{"compound": "In3AlN3P", "space_group": "P3m1, #156", "method": "rMS-RPBEl", "formation energy [eV/atom]": -0.01}